Calculated properties

[r2SCAN with the coupling to phonons] hexagonal LuZnSn (P6_3/mmc, #194): Sommerfeld coefficient γ in r2SCAN = 1.15 mJ/(mol K²)